Simulation summary

Pd₂MnPt₃Ni₂ (Cmmm) was studied in r2SCAN, where its magnetic moment equals 0.80 μB/atom. Within SCAN, Fe7Pt (Cmmm) is found to have a calculated energy gap of 0.00 eV. α-ZrSi (Pnma) was studied in PET-OMAD-S (machine-learned potential), where its formation energy per atom equals -1.03 eV/atom. In experiments on ZrSi (Pnma), the formation enthalpy is -37 kcal/mol (FeB type, 298 K). Within PET-OMat-S (machine-learned potential), Cs2MnPtI6 (P-3m1) (remark: without LO-TO splitting) is found to have a highest phonon wavenumber at q = 0 (without LO–TO splitting) of 127 cm-1.